First-principles data

We ran r2SCAN meta-GGA on Sr3CaO12 (C2) and found that its harmonic mean of the directional hole effective masses is 2.207 m_e.
We ran EAM (force field) on Co2Pd6Ni (Fmmm) (+1.5% biaxial strain in the (001) plane) and found that its elastic strain energy is 2.947 meV per atom and its average in-plane normal stress (+ tensile, − compressive) is 2.193 GPa.
When AlCu₆Ti₅ (#71) is calculated with DFT (PBEsol), the average volume per atom is 13.8 Å^3/atom.
When F₆IrNa₂ (#162) (+0.5% biaxial strain in the (0001) plane) is calculated with r2SCAN meta-GGA, the magnetic moment is 0.11 μB per atom.
When Au₆InSr₂ (#225) (at 2 GPa) is calculated with PBEsol+SOC, the theoretical bandgap is 0.00 eV.
We ran TPSS on SrZrTeO6 (P312) and found that its strong optical absorption onset E_onset at 10 μm⁻¹ is 3.975 eV, its reflectivity at 589 nm is 11.36 %, its n(589 nm) is 2.017, its optical extinction coefficient at a wavelength of 589 nm is 0.000, its n(193 nm) is 2.157 and its optical extinction coefficient at a wavelength of 193 nm is 0.612.
We ran HSE06 hybrid DFT on Nb4Ir4Ga2BiSb (I-4) (+6.75% shear strain between [110] and [001]) (remark: doubtful) and found that its harmonic mean of the directional hole effective masses is 0.529 m_e.
When NbO₆VZn (#8) (-1% uniaxial strain along [100]) is calculated with HSE06 hybrid DFT, the theoretical smallest direct gap is 4.058 eV, the elastic strain energy is 0.534 meV per atom and the σ_uniaxial (tensile > 0) is -1.222 GPa.